Within HSE06 hybrid DFT, CoCuAuNi2 [P4mm, tetragonal] (+1.6% equibiaxial strain in (001)) is found to have a theoretical band gap of 0.00 eV.

Within HSE06 hybrid DFT, MgMoF6 [P-31c, trigonal] ((0001) in-plane biaxial strain of +1.6%, no out-of-plane cell relaxation) is found to have a theoretical band gap of 2.22 eV.

LaAlSiO [P63mc, hexagonal] (P = 2.5 GPa) was studied in r2SCAN0, where its theoretical band gap equals 1.77 eV.

TlRbLi2TeSe [Pm] (+3% biaxial strain in the (001) plane, other dimensions held) was studied in HSE06 hybrid DFT, where its theoretical band gap equals 2.09 eV.